Simulation summary

Crystal, Symmetry, Method, Atomic volume [Å³/atom]
SrAg2S2, I4/mmm, DFT-HSE06, 22
ZrSeS, Imma, DFT-HSE06, 25
CaSnSe2, P4/mmm, DFT-r2SCAN, 27
MnCo2Pb, Fm-3m, DFT-PBEsol, 14